Q: What does DFT-HSE06 give for an O vacancy plus 2 extra H atoms near the interface between (001)-oriented bixbyite In$_{2}$O$_{3}$ and an amorphous Al$_{2}$O$_{3}$ overlayer (7.3 Å deep in bixbyite-phase In$_{2}$O$_{3}$, relative to interface 1) (remark: one site in one model; not checked against measurements)?
A: The binding energy (positive if bound) relative to 2 separate atoms of interstitial H 7.3 Å into the bixbyite In2O3 (Fermi level at the CBM of bixbyite In2O3) is -0.02 eV.